Simulation summary

Crystal; Space group; System; Theory; Remark; Result
vacant O site near the interface of the Hf0.5Zr0.5O2/SiO2 stack on the (001) face of Si; -; 0.6 Å into the amorphous SiO2 from interface 2, the first interface of SiO2 with Hf0.5Zr0.5O2, at a site bonded to 2 Si; HSE06 hybrid DFT; "one site in one model; one charge is only metastable; the carrier is trapped on other atoms nearby; not converged with the cell's size; this method missed its lab check; includes rebonding"; offset ΔQ of the potential energy minima in the configuration coordinate diagram, +1/0 18.6 amu^½ Å
Ruddlesden-Popper Sr5Ti4O13 with 2 La for Sr and 2 Sc for Ti in 2 formula units; -; lowest arrangement found, stress-free, space group P-1, the ideal Ruddlesden-Popper cell's axes a ≤ b; DFT (PBEsol); not checked against measurements; "lattice constant a 3.908 Å; lattice parameter b 3.917 Å; c lattice parameter 36.186 Å; cell volume per formula unit 276.92 Å^3; average cation–anion–cation bond angle between linked octahedra 166.0 degrees; largest absolute difference between a cell angle and 90° 0.2 degrees"
anosovite-type tantalum(V) nitride; -; palladium dopant on a tantalum site, at the 4c position, 6 × N at ⟨d⟩ = 2.08 Å; HSE06 hybrid DFT; a further charge may be stable; maximum stable charge state, q_max 3 e
NbOI2 monolayer (NbOI2 structure type); -; at -2% strain along the halogen-bridged axis with the other axis held, uniform polarization reversal at fixed lattice, at the transition state; r2SCAN+rVV10; not checked against measurements; "min. Nb-O bond length (Nb CN 6) 1.84 Å; max. Nb-O distance (Nb CN = 6) 2.05 Å; min. Nb-I bond length (Nb CN 6) 2.78 Å; max. Nb-I distance (Nb CN = 6) 2.88 Å"
antipolar orthorhombic (Pbca) ZrO2 co-doped with 9.38 cat.% Y and 9.38 cat.% V; -; cell and ions relaxed to zero stress, single Zr26Y3V3O64 SQS cell; r2SCAN+rVV10; -; "effective CN of O 3.2; mean bond length around O 2.112 Å"
pristine Mo(110); -; "band of the bend of SiH bonded to four Mo (the lower in wavenumber of 2 such; one mode per cell) at the reacting site before the step SiH2* → SiH* + H* (earlier: SiH4 dissociates at its bond to H, then the fragment gives H to the face), lateral cell size 1.1 nm²"; r2SCAN+rVV10; not checked against measurements; out-of-plane IR intensity per cell 0.0 km/mol
wurtzite GaN; P63mc; As on N's site next to Be on Ga's site, charge 0, spin 1/2, about Cs symmetry, nucleus: Ga with 4 N at 1.97 to 1.98 Å, 3.14 Å from the atom with the most spin; DD-PBE0 on HSE06 geometries; the isotropic part lacks core polarization; "A_iso(⁶⁹Ga) -13.9 MHz; b(⁶⁹Ga) (axial hf term, A∥ = a + 2b) 1.02 MHz"
pristine Si(001)(2×1); -; band of the symmetric Ge-H stretch of GeH2 bonded to two Ge (one mode per cell) at the reacting site after the step Ge2H6(g) → Ge2H5* + H* (at the two atoms of one dimer (bare Si and bare Ge)), lateral cell size 2.4 nm²; DFT (PBEsol); the product may have lower forms; average length of the stretching bonds 1.541 Å
the gas-phase dissociation SeCl(NiPr2)⁺ → Se(NiPr2) + Cl⁺; -; -; ωB97M-V//ωB97X-D3(BJ); "not checked against measurements; the ion is at best metastable"; 0 K dissociation energy 7.67 eV
the gas-phase ligand exchange TiHBr3 + SiH4 → TiH2Br2 + SiH3Br; -; -; CCSD(T)//ωB97X-D3(BJ); "not checked against measurements; the saddle lies below the separated products; its basis overbinds saddles with such heavy atoms, so the barrier is probably too low"; singlet TS enthalpy relative to isolated reactants (T = 298 K) 92.7 kJ/mol
a-In-Zn-O (cation ratio In:Zn = 1:5); -; "O atom (bonded to 4 Zn; 2.84 Å from the defect) at an O vacancy holding one H (charge -1; as H on metal; the missing O was bonded to 4 Zn; nearest metals Zn at 1.7 Å, Zn at 1.8 Å, Zn at 1.9 Å, Zn at 2.1 Å and Zn at 3.2 Å)"; HSE06 on r2SCAN geometries; "such values missed their lab check; a learned potential made the glass; it may ionize in a larger cell; metals trap two of the electrons, and in HSE06 such forms are almost never as stable as charge +1"; ¹⁷O quadrupolar coupling constant C_Q -3.24 MHz
wurtzite AlN; P63mc; Li on Al's site; HSE06 hybrid DFT; the host's gap may be too narrow; "(+1/0) thermodynamic transition level above the valence band edge 0.40 eV; (+1/0) thermodynamic transition level below the conduction band edge 5.19 eV"
cubic BN (F-43m) with Ge on 3.12% of the N sites (2.7×10²¹ cm⁻³); -; periodic array of neutral dopants, at the undoped r2SCAN lattice, site symmetry 3m; r2SCAN meta-GGA; "not checked against measurements; another form is close in energy, and other methods may prefer it"; "avg. NN bond length at the Ge atom 1.834 Å; minimum nearest-neighbor bond length d_min of Ge 1.809 Å; largest first-shell Ge–neighbor separation 1.908 Å; displacement of the Ge atom from its ideal lattice site 0.05 Å; net magnetic moment per dopant 1 Bohr magnetons; mean radius R_1 of the replaced atom's first coordination shell in the dopant-free host 1.563 Å"
4H-silicon carbide; P63mc; magnesium dopant on a silicon site paired with a sulfur dopant on a carbon site, 4H polytype, charge 0, on the Si site with 4 C at 1.88 to 1.89 Å and the C site with 4 Si at 1.89 Å, atom: C with 3 Si at 1.81 to 1.83 Å and 1 Mg at 2.03 Å, 2.0 Å from the defect; HSE06 ΔSCF on r2SCAN geometries; such values missed their lab check; "C 1s XPS chemical shift vs. the equivalent site in the defect-free crystal -1.31 eV; C 1s core-level shift with respect to the site-averaged pristine bulk value -1.34 eV"
a-In-Zn-O (cation ratio In:Zn = 1:2); -; Zn atom (bonded to 4 O at 1.92 to 2.19 Å), defect-free quenched configuration #6; LAK on r2SCAN geometries; "such values missed their lab check; a learned potential made the glass"; ⁶⁷Zn quadrupole coupling C_Q (eQV_zz/h) -22.5 MHz
theta-alumina; -; fluorine dopant on an oxygen site, on O bonded to 3 Al at 1.79 Å on average, magnetization 1 μB per cell at charge 0 and 0 μB per cell at charge -1, not the lowest-energy form at charge -1; HSE06 hybrid DFT; "one charge is never the lowest (negative U); such energies were too low in their lab check"; "vertical excitation energy from the defect level to the CBM, initial charge state -1 2.64 eV; vertical PL energy, valence band hole captured by the defect at q = -1 3.94 eV"
O penetration into Cu(111); -; 5.9 O/nm² adlayer (3/cell), weakest-bound atom, subsurface ≤ 2.15 Å deep → 2.15–4.3 Å deep, most stable site of each range, rest on the surface; RPBE + harmonic transition-state theory on rescaled rev-vdW-DF2 geometries and vibrations; "not checked against measurements; a host atom moved far off its site; the saddle leads to a state with another adatom moved"; "log10 of the rate coefficient in 1/s at 200 °C 2.5; log10 of the rate coefficient in 1/s at 300 °C 4.2; log10 of the rate coefficient in 1/s at 400 °C 5.4"
anatase (titanium dioxide); -; nitrogen dopant on an oxygen site paired with a nitrogen dopant on an oxygen site, charge +1, spin 1/2, about Cs symmetry, nucleus: N with 1 N at 1.31 Å and 2 Ti at 1.90 to 1.93 Å, part of the defect, 1.31 Å from the atom with the most spin; r2SCAN on HSE06 geometries; this charge is never the stable one; "¹⁴N quadrupole coupling constant e²qQ/h -3.00 MHz; local spin population from Voronoi analysis 0.296 electrons"
O vacancy with added 2 H near the interface of La-doped HfO2/SiO2 on Si(001); -; 0.2 Å into amorphous HfO2 from interface 2, the first SiO2/HfO2 interface; HISS; "one site in one model; shallow levels aren't counted; the passivant doesn't stay bonded at the defect; its depth differs with its charge"; "q(E_F = E_VBM), Si 4 e; charge state of lowest formation energy at the Si conduction band minimum 0.00 e"
zinc-blende CdTe; F-43m; interstitial Te, net spin 1 μB at charge +1 and 0 μB at charge 0; HSE06 hybrid DFT; such values missed their lab check; "E_rel (q = +1, from the q = 0 geometry) 0.25 eV; Huang–Rhys factor S for relaxation in charge state +1 from the geometry of charge state 0 55; effective phonon energy at charge +1, +1/0 configuration coordinate 4 meV; E_rel (q = 0, from the q = +1 geometry) 0.29 eV; Huang–Rhys factor S for relaxation in charge state 0 from the geometry of charge state +1 34; effective phonon energy at charge 0, +1/0 configuration coordinate 8 meV"
a-Ga-Zn-O (cation ratio Ga:Zn = 1:5); -; "Zn atom (bonded to 4 O; 3.34 Å from the defect) at an O vacancy holding two H (charge 0; as two H on metals; the missing O was bonded to 1 Ga and 3 Zn; nearest metals Ga at 1.8 Å, Zn at 2.0 Å, Zn at 2.7 Å, Zn at 2.8 Å and Zn at 3.1 Å)"; r2SCAN meta-GGA; "such values missed their lab check; a learned potential made the glass"; "⁶⁷Zn quadrupole coupling C_Q (eQV_zz/h) 14.1 MHz; asymmetry parameter η of the electric field gradient tensor 0.54"
a shorted capacitor of polar (Pca21) Hf0.5Zr0.5O2 (001) between Ti-ended TiN(111) electrodes; -; 8 cation planes thick, ordered alloy, rock-salt TiN strained to fit the film, abrupt single-domain model, polarization counted from cubic fluorite, with Al in place of the metal of the electrode's first plane at its top interface, polarized toward the top interface; TASK on r2SCAN+rVV10 geometries; "not checked against measurements; the film became distorted at an interface"; through-thickness electric field in the film (positive along P, negative against it) -4.6 MV/cm
a-Ga-Zn-O (cation ratio Ga:Zn = 2:1); -; O atom (bonded to 3 Ga at 1.79 to 2.02 Å), defect-free quenched configuration #6; LAK on r2SCAN geometries; "such values missed their lab check; a learned potential made the glass"; ¹⁷O quadrupolar coupling constant C_Q 4.86 MHz
ZnF2(110) plus one ZnF2 unit; -; ligand transfer F* + HCl → Cl* + HF, which hands Cl to the added Zn atom (originally bonded to 5 F), lateral cell area of 1.65 nm²; rev-vdW-DF2//r2SCAN+rVV10; not checked against measurements; energy of the most stable bound state found, relative to the separated reactants -1.17 eV